Compound & System & Method & Result \\
\hline
gaseous ZrF(OH)3 & name: fluorotrihydroxozirconium & ωB97X-D3(BJ) & Zr-F distance 1.927 Å; Zr-O distance (center to ligand) 1.924 Å; smallest F-Zr-O angle 108 degrees; largest F-Zr-O angle 109 degrees; O-Zr-O angle 110 degrees \\
product complex (PC) for the ligand exchange ZrF$_{4}$(g) + AlI$_{3}$(g) → ZrF$_{3}$I(g) + AlFI$_{2}$(g) & singlet & ωB97X-D3(BJ) & Zr-F distance (bond that the reaction breaks) 2.15 Å; Zr-F Mayer bond order (bond that the reaction breaks) 0.37; Al-I distance (bond that the reaction breaks) 4.58 Å; Al-I Mayer bond order (bond that the reaction breaks) 0.00; Zr-I distance (bond that the reaction forms) 2.65 Å; Zr-I Mayer bond order (bond that the reaction forms) 1.20 \\